First-principles data

DFT (PBEsol) predicts that a substitutional B impurity at the N site (site 2 of 6) in TiMo$_{3}$CN$_{3}$ (P3m1, #156) (doped with 16.7% boron) has a DOS near E$_{F}$ (about ±0.4 eV) of 0.477 states/eV per atom.
DFT (PBEsol) gives corundum-type In$_{2}$O$_{3}$ (remark: doubtful) a mean high-frequency relative permittivity of 5.104 and a mean long-wavelength refractive index of 2.259. Experiment gives In2O3 (Ia-3) an electronic permittivity of 3.95. Experiment gives In2O3 (cubic, Tl2O3 type, Ia-3) a refractive index of 2.08 (at 589.3 nm).
DFT (PBE) predicts that the sodium iron arsenide NaFeAs (P4/nmm, #129) has a calculated electronic band gap of 0.00 eV.
DFT (PBE) predicts that the (110) surface plane of zinc-blende BP (11.3 Å thick film) has an electron affinity of 5.30 eV.
SevenNet-l3i5 (machine-learned potential) predicts that a neutral N vacancy (next to 1 Hf and 5 Ti) in HfTi2N3 (I4/mmm) (30-atom cell, from the pure elements) has an E$_{f}$ of 2.86 eV.
r2SCAN meta-GGA predicts that the zirconium titanium nitride ZrTi$_{2}$N$_{3}$ (Immm, #71) has an average volume per atom of 10.4 Å3/atom.
optB88-vdW gives MoGeSi (Cmcm, #63) (remark: doubtful) a DOS near E$_{F}$ (about ±0.2 eV) of 0.142 states/eV per atom.
RPBE predicts that intermetallic RhCo (P-6m2, #187) has a magnetic moment of 1.27 μ_B/atom.